Computed values

Q: What does LDA give for Al3BP3Sb (Pmm2, orthorhombic)?
A: The density of states N(E) averaged over approximately E_F ± 0.4 eV is 0.095 states/eV per atom.

Q: What does r²SCAN give for BiSb (R3m)?
A: The lowest ω_opt(Γ) (< 0 if imaginary) is 101.6 cm-1.